When a substitutional fluorine impurity (F_O) in amorphous In-Ga-Zn-O of composition In:Ga:Zn = 5:1:6 (O site, d(In–O) = 2.14, 2.20, 2.21 Å in the defect-free cell) is calculated with HISS (remark: a learned potential made the glass; not checked against measurements; one site in one model), the reaction energy ΔE for V_O (charge 0) + ½F$_{2}$ → filled site (charge +1) with E$_{F}$ at the conduction band minimum (negative if favourable) is -4.25 eV and the reaction energy ΔE for V_O (charge +2) + ½F$_{2}$ → filled site (charge +1) with E$_{F}$ at the conduction band minimum (negative if favourable) is -4.46 eV.
When a Ga atom (bonded to 4 O at 1.82 to 1.91 Å) in gallium zinc oxide (amorphous, 2 Ga per 1 Zn) (undefected host, quenched structure no. 2) is calculated with HSE06 on r2SCAN geometries (remark: such values missed their lab check; a learned potential made the glass), the C_Q (e²qQ/h) of ⁷¹Ga is 23.1 MHz.
We ran PBEsol ΔSCF on r2SCAN+rVV10 geometries on a surface Ru atom (bonded to 6 Al and 4 Ru, and to 2 Cl of the adsorbate; 0.2 Å above the adsorbate-free surface's top heavy atom) beside reacted InCl3 (split into ClIn (on Ru) and 2 × Cl (on Al and Ru)) on pristine RuAl(110) (at a coverage of 1.00/nm²) (remark: its lab check passed, but had no case like this; other products may be lower) and found that its Ru 3d5/2 relative binding energy (substrate line set to zero) is 0.20 eV.
When an O atom (bonded to 2 In and 2 Zn; 3.20 Å from the defect) at an O vacancy holding two H (charge +2; as one H on metal and a hydroxyl; the missing O was bonded to 2 In and 2 Zn; nearest metals In at 2.0 Å, Zn at 2.5 Å, In at 2.8 Å, Zn at 3.1 Å and Zn at 3.5 Å) in amorphous In-Ga-Zn oxide (In:Ga:Zn = 1:1:2) is calculated with HSE06 on r2SCAN geometries (remark: such values missed their lab check; a learned potential made the glass; the sign means little, as η is near 1), the ¹⁷O QCC (C_Q) is -1.00 MHz.
When a C atom (bonded to H and 2 C, and to Al of the surface) of intact adsorbed pyrrole on clean (0001) face of Al$_{2}$O$_{3}$ in the alpha phase (at a coverage of 0.73/nm²) is calculated with r2SCAN on r2SCAN+rVV10 geometries, the Bader atomic charge q(C) in the electronic ground state is -0.26 e, the atoms-in-molecules (AIM) charge on C with the core vacancy present and its charge counted is -1.36 e and the Bader electron gain ΔN of the adsorbate in response to core ionization (overestimates the transferred charge) is 0.12.
When Zr-site Os (OsZr) in m-ZrO$_{2}$ (total magnetic moment 1 μB for q = +3 and 2 μB for q = +2) is calculated with DD-r2SCAN + one-dimensional multiphonon theory with HSE06 coupling (remark: the host also self-traps holes; other routes probably dominate; the repulsion is overstated; such values missed their lab check badly, and real capture can be far faster), the direct multiphonon hole capture cross-section at room temperature, charge state +2 is 2e-21 cm².
When the reaction Mg(C5H5)2(g) + H* → MgC5H5* + C5H6(g) (exchange with a surface group; the molecule's C atom bonds to the surface group's H atom, and the rest of the molecule stays on the surface) at a surface N atom on H/In$_{0.25}$Ga$_{0.75}$N(000$\bar{1}$) (fractional H surface coverage 0.75, slab supercell with 1.11 nm² surface area per side) is calculated with HSE06-D3(BJ)//r2SCAN+rVV10 (remark: not checked against measurements; a higher saddle may lie on the way; a lower path may exist; one random arrangement of the alloy), the forward reaction barrier from the adsorbed state is 2.63 eV, the E$_{TS}$ relative to separated reactants is 1.19 eV, the reverse barrier from the adsorbed products is 1.85 eV and the max(E$_{j}$ − E$_{i}$) over all states i and later states j of the reaction path, including the desorbed state is 2.63 eV.
When the aqueous equilibrium [Hf(OH)4(H2O)2] + HCO3⁻ + H⁺ ⇌ [Hf(CO3)(OH)2(H2O)3] + H2O (ligand, in any protonation state: carbonate) is calculated with ωB97M-V/SMD//B3LYP-D4 with 12 explicit outer waters plus a DLPNO-CCSD(T) correction found without them (remark: not checked against measurements, and ωB97M-V/SMD's mean absolute error on binding constants is 1.8 log units), the log10(K$_{eq}$) at T = 25 °C is 12.0.
We ran PBE0-D3(BJ)//ωB97X-D3(BJ) on dissociative electron attachment to gas-phase PO(OH)$_{2}$ forming OH⁻ and PO(OH) (remark: not checked against measurements) and found that its thermodynamic threshold (T = 0 K) is 0.92 eV.
When Br on O's site in monoclinic HfO2 [P21/c] (on the O site with 3 Hf neighbours at a mean 2.08 Å, net spin 1 μB at charge 0 and 0 μB at charge -1) is calculated with HSE06 + one-dimensional multiphonon theory (remark: near or past the s-wave limit, so it only shows fast capture; such values missed their lab check badly, and real capture can be far faster), the electron capture cross section by direct multiphonon emission at room temperature for the defect in charge state 0 is 1.1e-14 cm², the electron capture cross section by direct multiphonon emission at 150 K for the defect in charge state 0 is 1.2e-14 cm², the electron capture cross section by direct multiphonon emission at 450 K for the defect in charge state 0 is 1.1e-14 cm², the direct multiphonon electron capture coefficient at room temperature for the defect in charge state 0 is 1e-07 cm³/s and the thermal activation energy of σ$_{n}$ near 300 K, electron capture at q = 0 is 0.00 eV.
We ran PBE0-D3(BJ)//ωB97X-D3(BJ) on gas-phase dissociative attachment (e + SnF$_{4}$(CO) → CO + SnF$_{4}$⁻) (remark: not checked against measurements) and found that its thermodynamic threshold (T = 0 K) is -2.23 eV.
We ran rev-vdW-DF2 on the reaction MoCl2* → MoCl* + Cl* on Mo/Si-terminated tetragonal MoSi2(110) (remark: this method missed its lab check) and found that its reaction barrier measured from the adsorbed reactant is 0.82 eV.
When Ruddlesden-Popper Sr3Ti2O7 ((001) film at +2% biaxial strain, space group Cmc21, the ideal Ruddlesden-Popper cell's axes a ≤ b) is calculated with LDA (remark: not checked against measurements; functionals give different space groups), the average Ti polar off-centering along a is 0.062 angstrom, the average Ti polar off-centering along b is 0.062 angstrom and the avg. Ti polar shift ∥ c is 0.000 angstrom.
We ran DLPNO-CCSD(T)/CBS//B3LYP-D4 plus ωB97M-V/SMD solvation on the aqueous cleavage of the Si-C bond of Si(OH)3-CH3 (a cluster model of a low-k organosilicate) by HF2⁻ (3 further explicit waters, etchant at 1 mol/L, an alternative to the lowest path found, associative path) (remark: this method missed its lab check) and found that its maximum Gibbs energy rise from the reactants or any minimum to a later transition state at 25 °C is 164.0 kJ/mol.
We ran r2SCAN+rVV10 on rs-Al$_{0.83}$Sc$_{0.17}$N with 12.5 cation% Lu (0 GPa, Al$_{34}$Sc$_{8}$Lu$_{6}$N$_{48}$ quasirandom supercell, single configuration) (remark: the same calculation in HSE06 missed its lab check) and found that its calculated band-gap energy (counting any defect levels) is 1.5 eV.
We ran LDA on a (100)-oriented TiO$_{2}$/SnO$_{2}$ superlattice in the rutile structure (stress-free stack of alternating 5- and 1-cation-plane slabs, P2/m, ideal rutile coordinate system, evaluated for one domain at 0 K and constant strain) (remark: the same calculation in r2SCAN+rVV10 missed its lab check; the rutile cell can't hold a distortion that may lower it; functionals disagree on whether it's polar; undoped rutile TiO2 comes out much too soft) and found that its dielectric constant κ normal to the layers, averaged over the field range ±1 MV/cm is 55.5, its electric-field-induced polarisation along the stacking direction at 1 MV/cm is 4.82 μC cm⁻² and its dielectric energy density under a field of 1 MV/cm applied normal to the layers is 2.42 J/cm³.
When Ca-Nb co-doped m-Hf$_{0.5}$Zr$_{0.5}$O$_{2}$ (P21/c), 6.25 cat% Ca and 12.5 cat% Nb (0 GPa, Hf$_{13}$Zr$_{13}$Nb$_{4}$Ca$_{2}$O$_{64}$ quasirandom supercell, single configuration) is calculated with HSE06, the one third of the trace of the static dielectric tensor at fixed strain is 19.6, the lowest principal static κ at fixed strain is 16.1, the intermediate principal clamped static permittivity ε^S is 20.4 and the maximum principal value of the clamped static dielectric tensor (constant strain) is 22.3.
We ran rev-vdW-DF2 on the reaction CH3CH(CH3)NCHCNC(CH2)CH3* → CH3CH(CH2)NCHCNC(CH2)CH3* + H* on Ni-terminated δ-Ni2Si(100) (axes b < a < c) (remark: not checked against measurements) and found that its reaction energy for separately adsorbed reactants and products is 0.44 eV.
We ran HSE06 (relaxed in HSE06) on a molecule of O$_{2}$ occupying an interstice of a low-density amorphous InGaZnO$_{4}$ network (mass density 5.53 g/cm³) (next to a void, where at charge 0 it settles as triplet-state O$_{2}$, both O atoms lacking metal bonds, Fermi level at the bottom of the conduction band, O$_{2}$ gas as the reference state) (remark: a learned potential made the glass; not checked against measurements, and a related check on crystals missed; without dispersion; one site in one model; the glass itself moved as HSE06 relaxed it) and found that its E$_{f}$ (q = 0) is 0.24 eV, its E$_{f}$ (q = -1) is 0.02 eV and its E$_{f}$ (q = -2) is 0.18 eV.
We ran DD-RSH-CAM on Hf on Si's site in zinc-blende GeSi [F-43m] (remark: this charge state isn't settled) and found that its shortest Hf–Ge separation, defect charge +2 is 2.59 angstrom and its Δr(Hf) from the lattice site, q = +2 is 1.89 angstrom.
We ran optB88-vdW//rev-vdW-DF2 on the reaction Si2H6* + I* → SiH3SiH2* + HI* on Si-terminated NbSi2(10-12) (remark: the same calculation in rev-vdW-DF2 missed its lab check; only an estimate, as no saddle converged) and found that its activation energy relative to the separately adsorbed reactants is 1.25 eV.
We ran RPBE on rescaled PBEsol geometries on the solute Si on the (110) surface of Mo [Im-3m] (unreconstructed, with the step along [1-11], on the vicinal (5 4 -1) surface with terraces 11.5 Å wide, one Si per 8.1 Å of step, relative to Si in place of a top-layer Mo atom in the terrace's middle) (remark: not checked against measurements) and found that its site energy of the solute embedded in the step edge in place of one molybdenum atom is -0.24 eV, its site energy of the solute embedded in the lower terrace in place of a top-layer molybdenum atom at the step foot is 0.79 eV, its site energy as a step-attached adatom (extra Mo atom referenced to the bulk) is 0.16 eV and its E$_{site}$ (solute adatom on the terrace, μ_Mo = E$_{bulk}$ per atom) is 0.84 eV.
When the Zr adatom on Al-terminated L12 Al3Zr(110) (ideal bulk truncation, energetically most favorable termination) is calculated with r2SCAN (remark: not checked against measurements; uses lower magnetic states in which it wasn't relaxed), the Vineyard frequency prefactor, hop along [001] is 94 THz and the imaginary frequency at the top of the migration barrier along [001], given as a positive number is 2.2 THz.
We ran r2SCAN+SOC on Cs [Im-3m] (r2SCAN structure) and found that its ρλ at constant λ is 31.4 ×10⁻¹⁶ Ω m².
When a regular Hf-O bond near the interface of HfO2/nitrided SiO2 on Si(001) (1.1 Å into the amorphous SiO2 from interface 2, the first interface of SiO2 with HfO2, total charge 0, reaction: Hf-O + H2O → Hf-OH + H-O) is calculated with r2SCAN+rVV10 + transition-state theory with a kT/h prefactor (remark: one path at one site in one model; not checked against measurements), the log10 k$_{f}$ (k$_{f}$ in s⁻¹, ZPE-corrected) at 125 °C is -13.4 and the log10 k$_{f}$ (k$_{f}$ in s⁻¹, ZPE-corrected) at 400 °C is -2.4.
We ran ωB97X-D3(BJ) on gaseous Mo(allyl)(CO) (name: (allyl)(carbonyl)molybdenum) (remark: a ground state's spin is unsure) and found that its zero-point energy is 2.132 eV.
We ran CCSD(T)//ωB97X-D3(BJ) on the gas-phase dissociative electron attachment e⁻ + IrF2Cl2 → IrF2Cl⁻ + Cl (remark: not checked against measurements; a ground state's spin is unsure) and found that its thermodynamic threshold (T = 0 K) is -0.70 eV.
We ran r2SCAN+rVV10 on the reaction HfCp(NMe2)3 → Hf(C5H5)(NMe2)2* + NMe2* (HfCp(NMe2)3 = (cyclopentadienyl)tris(dimethylamido)hafnium) at a full inhibitor layer of acetylacetone (enol) (bound by Hacac → C5H7O2* + ½ H2; 2.5 per nm²) on bare Ru(0001) (1.57 nm² cell) (remark: an unconfirmed saddle; the inhibitors move aside, over an unknown barrier) and found that its q$_{B}$(reacting Ru, TS) from Bader charge analysis is 0.19 e, its q$_{B}$(reacting Hf, TS) from Bader charge analysis is 2.40 e and its q$_{B}$(reacting N, TS) from Bader charge analysis is -1.08 e.
We ran transition-state theory on optB88-vdW//r2SCAN+rVV10 on GeH4 adsorbed on bare (100)-oriented Ge surface reconstructed into a p(2×2) pattern of tilted dimers (lateral cell area: 1.28 nm²) (remark: not checked against measurements) and found that its activation energy for molecular desorption from the Arrhenius equation at 250 °C is 0.26 eV, its base-10 logarithm of the rate constant for desorption of the intact molecule in s⁻¹ at 150 °C is 11.4, its base-10 logarithm of the rate constant for desorption of the intact molecule in s⁻¹ at 250 °C is 12.0, its base-10 logarithm of the rate constant for desorption of the intact molecule in s⁻¹ at 350 °C is 12.4 and its base-10 logarithm of the rate constant for desorption of the intact molecule in s⁻¹ at 450 °C is 12.6.
We ran HSE06 on r2SCAN+rVV10 geometries on Mg-doped polar orthorhombic Hf$_{0.5}$Zr$_{0.5}$O$_{2}$ (Pca2₁) with Mg on 3.12% of cation sites and charge-compensating vacancies on 1.56% of O sites (stress-free, one Zr$_{16}$Hf$_{15}$MgO$_{63}$ SQS, most favourable unconstrained ferroelectric reversal path identified in a cell of 32 f.u.) (remark: not checked against measurements; its saddle is one of uniform reversal) and found that its ΔE$_{sw}$ (switching barrier) is 43.8 meV per formula unit.
When a free-standing (010) slab of monoclinic (P21/c) Hf$_{0.5}$Zr$_{0.5}$O$_{2}$ with 6 cation layers (alternating Hf/Zr layers, NH substituted for O at 2 site(s) per 27 Å² cell on each side) is calculated with r2SCAN+rVV10 (remark: not checked against measurements), the ⟨q$_{Bader}$⟩ of cations in cation layer 1 (surface layer = 1, average of both faces) is 2.55 e, the ⟨q$_{Bader}$⟩ of cations in cation layer 2 (surface layer = 1, average of both faces) is 2.62 e and the ⟨q$_{Bader}$⟩ of cations in cation layer 3 (surface layer = 1, average of both faces) is 2.66 e.
When the aqueous half-reaction [Fe(NH3)(H2O)5]³⁺ + e⁻ ⇌ [Fe(NH3)(H2O)5]²⁺ is calculated with ωB97M-V/SMD//B3LYP-D4 with 12 explicit outer waters (remark: the method's mean absolute error on like measurements is 0.19 V), the standard reduction potential vs. SHE is 1.04 V.